Crystal; Space group; Functional; Energy of formation [eV/atom]; expt.
CsN3O4 (cesium dinitramide); Pca21; r2SCAN; -0.46; CsN3O4 (phase not stated): formation enthalpy -273.55 kJ/mol
C2H2F5N3S; P21/c; r²SCAN+rVV10; -0.76; -
Zr2PdAs2; P63/mmc; r2SCAN; -1.07; -
Mg7Al; P-6m2; r2SCAN; 0.01; -
Rb2CoNp3O12; P1; r²SCAN+U; -2.44; -
K2BiPuSe4; P2/m; r²SCAN+rVV10; -1.38; -
CeRuH5; Immm; r2SCAN; -0.44; -
C13H11BrF3NO4; P-1; r²SCAN+rVV10; -0.46; -
Rb2TlUTe4; P2/m; r²SCAN+rVV10; -0.94; -
Sr2PdPt; Fm-3m; r2SCAN; -0.68; -
MnFe6Co5; Cmmm; r2SCAN; -0.14; -
Li2Ti2RhIrGa2; P-4m2; r2SCAN; -0.68; -
SrPd7Sn2P2; C2/m; r2SCAN; -0.59; -
ZnVAsO6; P-31c; r2SCAN; -1.79; -
CrGeWO6; P42nm; r²SCAN+U; -2.15; -
ThTcAl; Pnma; r2SCAN; -0.44; -
Ca2Pd9As3; C2/c; r2SCAN; -0.63; -
V; Fd-3m; r2SCAN; 0.11; -
Ca3BiRu4O14; R-3m; r2SCAN; -1.84; -
ordered MgI1.5Br0.5; C2/m; r²SCAN+rVV10; -1.33; -
Na2MnSb2S6; C2/m; r2SCAN; -0.72; -
Fe5NiPt4; Pmmm; r2SCAN; -0.29; -
HgOsO4; C2/c; r²SCAN+rVV10; -0.81; -
Na2CeMnCl8; P2/m; r²SCAN+U+rVV10; -1.99; -
Y4AlBi; F-43m; r2SCAN; -0.49; -
TlCeCuSe3; Cmcm; r²SCAN+rVV10; -1.16; -
ZrRhGe2; Pbam; r2SCAN; -0.75; -
CaAcZnGa; F-43m; r2SCAN; -0.42; -
Pt2Cu5Al; Pbam; r2SCAN; -0.37; -
Rh2TiIn; I4/mmm; r2SCAN; -0.77; -
CoNiPd; C2/m; r2SCAN; 0.03; -
MgNiSi; P4/nmm; r2SCAN; -0.39; -